First-principles data

| Compound | Symmetry | Case | Functional | Remark | Ionization potential [eV] |
|---|---|---|---|---|---|
| Ba1 Sb2 Zn2 | P-3m1, No. 164 | (11-20) surface, 9.1 Å thick film | rMS-RPBEl | - | 3.4 |
| Cs5 Cu1 Sb2 | R-3m, No. 166 | (11-20) surface, 15.9 Å thick film | GGA-PBEsol | - | 2.2 |
| K2MgGeS4 | C2 | (100) surface, 3.5 Å film | HISS+SOC | - | 6.5 |
| F8 Mg1 Sb2 | - | V_Sb[0] in a sheet, cell size N_atoms = 33 | HSE | doubtful | 8.1 |